formula; space group; case; theory; density of states within about 0.2 eV of the Fermi energy [states/eV per atom]
TaNbC2; I41/amd; (101) surface, 4.0 Å film; PBEsol; 0.372